## ordered ZnTe0.8Se0.2 (11-20) surface (P3m1), outermost layer Zn5Te4Se, subsurface Zn5Te4Se, from the bulk band edges
hybrid DFT (HSE06) results
IP: 5.47 eV

## Co4Pt (1 2 1) surface (I4/m), outermost layer Co4Pt, subsurface Co4Pt
DFT (r2SCAN) results
Co magnetic moment (topmost sites, within atomic spheres): 2.08 Bohr magnetons
Pt magnetic moment (topmost sites, within atomic spheres): 0.40 Bohr magnetons

## 9R-BaO3Si, nitrogen on the oxygen site, atomic position 9e: 0.5, 0, 0
hybrid DFT (HSE06) results
donor level (+/0) above E_v: 0.94 eV
donor level (+/0) below E_c: 4.37 eV
acceptor level (0/-) above E_v: 1.65 eV
acceptor level (0/-) below E_c: 3.66 eV

## Ag2GeMgS4 (1 2 0) surface (Pmn21), outermost layer AgS, subsurface Mg, S and S, from the bulk band edges
DFT (r2SCAN) results
IP: 5.70 eV

## Si-I, platinum-zinc pair (Pt_Si–Zn_Si)
DFT (r2SCAN) results
association energy (energy cost of separating the pair) for Pt_Si• + Zn_Si′ → (Pt_Si-Zn_Si)×: 1.68 eV
association energy (energy cost of separating the pair) for Pt_Si× + Zn_Si′ → (Pt_Si-Zn_Si)′: 1.21 eV

## ordered ZnSe0.75S0.25 (R3m), antisite sulfur on the zinc sublattice, crystallographic site 3a located at 0, 0, 0
DD-RSH-CAM results
double donor level (2+/+) above E_v: 0.23 eV
double donor level (2+/+) below E_c: 2.86 eV
donor level (+/0) above E_v: 0.68 eV
donor level (+/0) below E_c: 2.42 eV
transition level (0/2-) above E_v: 1.83 eV
transition level (0/2-) below E_c: 1.26 eV

## Zr5ZnSn2.167Sb0.833 (P63/mcm), random alloy
DFT (r2SCAN) results
ΔH_mix: -6.9 meV atom⁻¹
regular solution parameter Ω: -0.103 eV per shared site
ρ: 7.66 g/cm3
V/V_Vegard − 1: -0.1 %

## Ba2CoCu2O2S2 (0 0 1) surface (I4/mmm), outermost layer a half layer of Cu, subsurface S, from the bulk band edges
DFT (r2SCAN) results
IP: 5.04 eV

## TaV4W (3 1 1) surface (F-43m), outermost layer V, subsurface Ta
DFT (r2SCAN) results
E_vac − E_F: 3.95 eV

## O2Zr (P42/nmc), rhodium on the zirconium site
r²SCAN with HSE06 band edges results
remark: further charges may be stable
double donor level (2+/+) above E_v: 1.42 eV
double donor level (2+/+) below E_c: 4.29 eV
donor level (+/0) above E_v: 1.71 eV
donor level (+/0) below E_c: 3.99 eV
acceptor level (0/-) above E_v: 2.75 eV
acceptor level (0/-) below E_c: 2.96 eV

## O4TaZr (0 0 1) surface (P21/c), outermost layer O, subsurface O and ZrTa
DFT (r2SCAN) results
isotropic surface stress f (tensile positive): 1.3 N/m

## HK2S4SbZn (P-1), chlorine on the sulfur site, 2i Wyckoff site with reduced coordinates (0.01, 0.8, 0.29)
hybrid DFT (HSE06) results
donor level (+/0) above E_v: 2.03 eV
donor level (+/0) below E_c: 1.66 eV
acceptor level (0/-) above E_v: 2.33 eV
acceptor level (0/-) below E_c: 1.36 eV

## ordered W0.5Mo0.5Se2 (P-6m2), niobium on the tungsten site, in the growth limit that most favours this defect
r²SCAN+rVV10 with HSE06 band edges results
ΔE_f(q = 0) with the Fermi energy at the VBM: 0.38 eV
ΔE_f(q = -1) with the Fermi energy at the VBM: 0.47 eV

## ClFe2H3O3 (1 1 0) surface (C2/m), outermost layer a half layer of Fe, subsurface H
r²SCAN+U results
outward relaxation of surface Fe atoms relative to the slab center: -0.46 Å

## Ba2C2F3O6Y (Pbcn), antisite oxygen on the fluorine sublattice, 8d site (0.09, 0.15, 0.58)
r²SCAN with HSE06 band edges results
remark: further charges may be stable
no. of unpaired e⁻ (charge 0): 1
no. of unpaired e⁻ (charge -1): 0.00

## 4H-CSi, oxygen on the carbon site, 2b site (1/3, 2/3, 0.44)
DD-RSH-CAM results
remark: further charges may be stable
E_ZPL (hole capture, initial charge +1): 2.18 eV
E_rel (h⁺ capture at q = +1): 0.50 eV
mean phonon energy ħω for hole capture at q = +1: 72 meV
lower-bound Huang-Rhys factor for capture of a hole by the defect with charge +1: 6.9
classical activation energy for non-radiative capture of a hole by the defect with charge +1: 1.43 eV
vertical emission energy for radiative hole capture by the +1 state: 1.68 eV